[r2SCAN+rVV10//rev-vdW-DF2] CH₃CCH adsorbed on the Si-terminated C54 TiSi₂(111) surface (remark: the same calculation in rev-vdW-DF2 missed its lab check): E_ad (negative = bound) = -2.47 eV, E_form using CH₄ gas and H₂ gas as references = 2.84 eV
[HSE06 hybrid DFT] H-decorated O vacancy near the interface of amorphous Al₂O₃ on amorphous SiO₂, 1.2 Å deep in a-Al₂O₃, measured from interface 1 (remark: one site in one model; the passivant doesn't stay bonded at the defect): net spin magnetic moment in charge state +3 = 0.00 Bohr magnetons, shortest bond length of the H atom, to O, charge state +3 = 1.047 Å, intrinsic atomic orbital (IAO) partial charge of H in charge state +3 = 0.38 e
[scalar-relativistic LDA] an isolated pair of neutral B and S atoms, lowest electronic state found, relative to the separate atoms (remark: not checked against measurements): pair interaction energy at an interatomic distance of 0.3 Å = 876.2 eV, pair interaction energy at an interatomic distance of 0.35 Å = 610.3 eV, pair interaction energy at an interatomic distance of 0.4 Å = 434.2 eV, pair interaction energy at an interatomic distance of 0.45 Å = 315.8 eV, pair interaction energy at an interatomic distance of 0.5 Å = 235.0 eV, pair interaction energy at an interatomic distance of 0.6 Å = 139.2 eV
[r2SCAN on r2SCAN+rVV10 geometries] OH/H-terminated Si(100)-(2×1) (one of each per dimer, all OH on the same side of the dimer row), F atom (bonded to Si of the surface; one of 2 alike) of reacted F2 (split into 2 × F (on Si)), coverage = 0.85/nm2 (remark: other products may be lower): F Bader charge (ground state) = -0.85 e, Bader charge on F in the core-hole state, including the charge of the hole = -0.04 e, core-hole-induced increase in the adsorbate's Bader electron count (overestimates CT) = 0.21, spread of the F 1s initial-state shifts across like atoms (highest minus lowest) = 0.29 eV
[PBEsol on rescaled r2SCAN geometries] Pt (Fm-3m, cubic), Cl bound to a monovacancy (remark: not checked against measurements; run without spin, though r2SCAN would give the crystal moments; the small cell strains the interstitial, raising its energy): log10 of the vacancy concentration per host atom required to trap 50% of the Cl at 100 °C = -51.3, log10 of the vacancy concentration per host atom required to trap 50% of the Cl at 400 °C = -29.1, log10 of the vacancy concentration per host atom required to trap 50% of the Cl at 800 °C = -18.8
[r2SCAN+rVV10] clean Ru(0001), reaction Ru(EtCp)2 → C14H17Ru* + H* (by C-H scission; Ru(EtCp)2 = bis(ethylcyclopentadienyl)ruthenium) at a full inhibitor layer of diethyl sulfide (bound by Et2S → C2H5S* + C2H5*; 2.5 per nm²), supercell area of 1.57 nm² (remark: not checked against measurements; the inhibitors move aside, over an unknown barrier): reaction energy from the separated reactants to the adsorbed products = 0.26 eV
[HSE06 hybrid DFT] 4H-SiC (P63mc), interstitial Fe, 4H polytype, charge 0, spin 1, about C3v symmetry: integrated spin density summed over all C sites = 0.31 electrons, integrated spin density summed over all Fe sites = 1.68 electrons, integrated spin density summed over all Si sites = 0.01 electrons
[r2SCAN meta-GGA] InGaZnO₄ in a low-density amorphous state at 5.24 g/cm³, In atom (neighbours O at 2.08, 2.09, 2.21, 2.23, 2.29 and 2.56 Å; nearest metal Zn at 2.84 Å; 5.76 Å from the defect) at an O vacancy (charge +1; the missing O was bonded to 1 In, 1 Ga and 1 Zn; nearest metals In at 2.3 Å, Zn at 2.6 Å, Zn at 2.8 Å, Ga at 2.9 Å and In at 3.1 Å) (remark: not checked against measurements; a learned potential made the glass; it may ionize in a larger cell; this method's Ga and In couplings were 30 to 70% too small in two measured radicals; the isotropic part lacks core polarization; this form is never the stable one in HSE06): isotropic ¹¹⁵In HFCC = 85.6 MHz, ¹¹⁵In HFCC (smallest-magnitude principal component) = 85.2 MHz, principal value of A(¹¹⁵In) with the second-largest magnitude = 85.2 MHz, ¹¹⁵In hyperfine coupling tensor principal component (largest in magnitude) = 86.4 MHz
[ωB97X-D3(BJ)] WOF₄ + BH₃ → WH(BH₂O)F₄ (addition, gas phase): singlet TS entropy with respect to the isolated reactants (step 2 of 2, 298 K, 1 bar) = -125.5 J/(mol K), ΔE_ZPE (separated reactants → transition state of singlet step 2 of 2) = 8.4 kJ mol⁻¹
[vdW-DF2] HfF₄ on the bare copper (111) surface, coverage 1.14 × 10¹⁴ cm⁻², molecular state (remark: the same calculation in r2SCAN+rVV10 missed its lab check): energy of adsorption, negative when adsorption is favorable = -0.31 eV
[LC-ωPBE-D3(BJ)/SMD//B3LYP-D4] aqueous Ge-H scission on germanium (GeH₂(GeH₃)-H cluster) with F⁻ as the etching species, direct mechanism with no adduct intermediate, 3 additional explicit waters, etchant concentration 1 mol/L (remark: this method missed its lab check): complexation free energy at 25 °C (reactant complex minus separated reactants) = 33.1 kJ mol⁻¹, transition-state Gibbs energy with respect to the separated reactants at 25 °C (Ge-F bond forming, Ge-H bond breaking, hydrogen transfer) = 180.3 kJ mol⁻¹, ΔG_PC relative to isolated reactants (T = 25 °C) = 61.7 kJ mol⁻¹
[rev-vdW-DF2] Ni_5 on clean MgO(100), best structure from the search, no reaction with the substrate (remark: the same calculation in r2SCAN+rVV10 missed its lab check; the program warned about an electronic state): binding energy per atom relative to free atoms (positive = bound) = 3.10 eV
[transition-state theory on r2SCAN+rVV10] phosphosilicate glass with one P to eight Si (modelled as Si32P4O74), reaction Si-O + H2 → Si-H + H-O of one molecule with one Si-O bond, at one 1.62 Å bond picked as typical, with the attacked Si bonded to 4 O, and the leaving O to 2 Si at an angle of 148° to the bond (remark: not checked against measurements; the glass is a bond-switching model; no tunnelling or back reaction): log10(A/s⁻¹) at 900 °C (ZPE term included in A) = 11.4
[RPBE//rev-vdW-DF2] the reaction Rh(acac)3* → Rh(CH3C(O)CHC(CH2)O)(acac)2* + H* on Rh(111) precovered with 2.5 CH3 per nm², 1.57 nm² cell, acac: acetylacetonate (remark: the search may have missed a lower arrangement of the layer; any barrier to entering the layer is left out): E_TS relative to the gas-phase reactant = 1.86 eV
[PBEsol on rescaled r2SCAN geometries] Al (Fm-3m, cubic), cleavage along a (111) plane doped with As at Al sites, As coverage 3.63 atoms nm⁻² or 1 per 4 primitive 1×1 cells, no net cell charge, cleavage through a 2.30 Å interlayer gap (remark: not checked against measurements): change in rigid work of separation per As atom relative to the pure crystal = -0.43 eV, σ_max of the rigid traction–separation curve (estimated at the r²SCAN peak position) = 10.6 GPa, relative change in maximum cleavage stress with respect to the pristine crystal, estimated at the separation where the r²SCAN traction peaks = -12.9 %
[DD-PBE0] V_O in amorphous In-Ga-Zn-O (In:Ga:Zn = 3:1:1 at. ratio), 168-atom cell, configuration 2 (remark: a learned potential made the glass; not checked against measurements): macroscopic migration barrier, highest saddle on the easiest long-range path minus deepest-site energy, q = +2 = 1.72 eV